Calculated properties

When NiTiO3 (R-3) is measured, the ordered moment is 2.2 μB (trigonal, for Ni, 4.2 K). Within DD-PBE0, ilmenite NiTiO3 in R-3 (remark: not the ground state) is found to have a calculated widest gap near the Fermi level of 2.785 eV, a calculated gap between filled and empty levels of 2.785 eV and a largest spin moment on one atom of 1.649 μB.
In₄Al₂AsSb₅ in C2 was studied in MACE-MPA-0 (machine-learned potential), where its shear modulus (Hill average) equals 19.63 GPa, its Young's modulus (Hill average) equals 51.39 GPa, its highest zone-centre vibration of the computed cell equals 302.1 cm⁻¹, its Poisson's ratio (Hill average) equals 0.309, its Vickers hardness (empirical estimate) equals 2.964 GPa and its longitudinal speed of sound in a polycrystal equals 3.737 km/s.
The (010) surface of CrAs2 in Cmc21 (5.7 Å film) was studied in r²SCAN+SOC (remark: doubtful: the cells may be in different spin or electronic states, so their differences needn't come from the stated change), where its work function equals 5.09 eV.
Within DFT (r2SCAN), the (10-11) surface of Pd2Ni2Zn3 in R-3m (3.5 Å film) is found to have a work function of 4.31 eV.
Within DFT (r2SCAN), Sc₈C₄S₂TeSe in Imm2 is found to have an energy of formation of -1.41 eV per atom.
Within rVV10, HfSn₄S₉Se in Cm is found to have a volume of 23.9 Å³ per atom.
Y₆CoBr₁₀ in P1̄ was studied in r²SCAN+rVV10 (remark: doubtful: it includes the strain energy of another functional's geometry), where its energy of formation equals -1.97 eV per atom.
Within hybrid DFT (HSE06), S substituting for B (site 2 of 4) in B3Si in Imma (1 in 48) is found to have a substitution energy of 4.86 eV.
Within r²SCAN+rVV10, the (110) face of NaCl-type SnAs (8.1 Å film) (remark: doubtful) is found to have a density of states within about 0.2 eV of the Fermi level of 0.495 states/eV per atom.
YZn2Ge2 in Cmcm was studied in DFT (PBEsol), where its lowest optical phonon at the zone centre (negative if imaginary) equals 71.59 cm⁻¹.
Within DFT (PBEsol), the (001) surface of AuAgSn2 in P21/m (21.1 Å film) (remark: doubtful) is found to have a density of states within about 0.2 eV of the Fermi level of 0.380 states/eV per atom.
Re substituting for Hg in Cu2HgSnTe4 in I-42m (1 in 4) was studied in hybrid DFT (HSE06) (remark: doubtful: the moment doesn't fit the electron count, so bands are partly filled on this k-mesh), where its calculated gap between filled and empty levels equals 0.000 eV, its net spin moment of the cell equals 0.765 μB and its largest spin moment on one atom equals 0.623 μB.
Within MACE-MPA-0 (machine-learned potential), Sr₄SnSiO₈ in F222 is found to have a volume of 17.0 Å³ per atom.
Within DFT (PBEsol), a Zr dopant on a Ti site (Zr_Ti) (13-fold site) in Ti₄Rh₃Co in P4/mmm (1 in 16) is found to have a density of states within about 0.4 eV of the Fermi level of 1.120 states/eV per atom, a spin polarisation near the Fermi level of 2.63 % and a largest spin moment on one atom of 0.670 μB.
Within DFT-LDA, the (100) face of LaAuInGa₂ in Imm2 (4.3 Å film) (remark: doubtful: it includes the strain energy of another functional's geometry) is found to have a surface energy of 1.12 J/m².
Within hybrid DFT (HSE06), SrPtH₄ in Immm is found to have a calculated band gap of 2.51 eV.
A neutral Ca interstitial in Ca2FeIr4Ge3 in P-4m2 (30-atom cell, from the pure elements) was studied in DFT (PBEsol) (remark: not the ground state), where its defect formation energy equals 2.52 eV.
The (11-20) surface of LaPdGaAl in R3m (8.5 Å film) was studied in MGGAC, where its density of states within about 0.2 eV of the Fermi level equals 0.714 states/eV per atom.
A neutral H interstitial in SrLaAgSe3 in Cmcm (36-atom cell, from the pure elements) was studied in revTPSS (remark: doubtful: it includes the strain energy of another functional's geometry), where its defect formation energy equals 1.92 eV.
The neutral W vacancy (Vac_W) (15-fold site) in V₈W₅ in R3̄m (52-atom cell) was studied in DFT (r2SCAN), where its mean outward shift of the defect site's first shell of neighbours equals 0.013 Å and its largest shift of a host atom equals 0.115 Å.
A neutral As vacancy (next to 2 Al and 2 Ga) in Ga5AlN4As2 in Cm (36-atom cell) was studied in hybrid DFT (HSE06) (remark: doubtful), where its net spin moment of the cell equals 0.000 μB and its largest spin moment on one atom equals 0.000 μB.
Within DFT (r2SCAN), a Mo dopant on a Ti site (Mo_Ti) in MoSi2-type Ti₂Pd in I4/mmm (1 in 18) is found to have a density of states within about 0.4 eV of the Fermi level of 0.767 states/eV per atom.
Within hybrid DFT (HSE06), the (100) surface of BaMgAu2Zn in I-4m2 (8.7 Å film) (remark: doubtful: it includes the strain energy of another functional's geometry) is found to have a surface energy of 0.72 J/m².
Within DFT (PBEsol), Ti₂Ta₄Nb in P1̄ is found to have a density of states within about 0.2 eV of the Fermi level of 1.492 states/eV per atom, a shear modulus (Hill average) of 47.24 GPa, a Young's modulus (Hill average) of 129.9 GPa, a Poisson's ratio (Hill average) of 0.374, a longitudinal speed of sound in a polycrystal of 4.339 km/s and a transverse speed of sound in a polycrystal of 1.944 km/s.
The (111) face of Cu3Au-type PuPd₃ (7.0 Å film) was studied in MACE-MPA-0 (machine-learned potential), where its surface energy equals 1.18 J/m².
A Rb dopant on a Ba site (Rb_Ba) in BaSrHfZrO₆ in P2₁ (1 in 4) was studied in MACE-MPA-0 (machine-learned potential), where its substitution energy equals 3.24 eV.
Within DFT (r2SCAN), the (100) face of Sc₂NiIn₂Sn₄ in Cmmm (6.3 Å film) is found to have a density of states within about 0.2 eV of the Fermi level of 0.645 states/eV per atom.
Within DFT (r2SCAN), a Si dopant on a Ga site (Si_Ga) (4-fold site) in Ca₂AgGa₃Al₄ in C222 (1 in 9) is found to have a lattice constant a of 6.014 Å, a lattice constant b of 6.010 Å, a lattice constant c of 11.02 Å, a mean distance from the doped site to its 4 nearest neighbours of 2.562 Å and a change in volume per atom of -0.291 %.
Within HSE12, a neutral Se-on-Cd antisite (site 1 of 2) in Cd3SnSe4 in P4/mmm (32-atom cell) is found to have a density of states within about 0.4 eV of the Fermi level of 0.051 states/eV per atom.
An Ag dopant on an Au site (Ag_Au) in Ti₄AuC₂As in P6̄m2 (1 in 4) was studied in r²SCAN+SOC, where its substitution energy equals 0.89 eV.
Within DFT (PBEsol), Ag2PdF4 in P21/c is found to have a lowest optical phonon at the zone centre (negative if imaginary) of 54.91 cm⁻¹.
An In dopant on a vanadium site (In_V) in trirutile Ta₂VO₆ (1 in 4) was studied in r²SCAN+rVV10 (remark: not the ground state; doubtful: the moment doesn't fit the electron count, so bands are partly filled on this k-mesh), where its net spin moment of the cell equals 8.834 μB and its largest spin moment on one atom equals 2.214 μB.